{"compound": "LiNaRb2Te2", "space_group": "P-4m2", "method": "PBEsol", "remark": "doubtful", "directionally averaged hole effective mass (harmonic mean) [m0]": 0.861}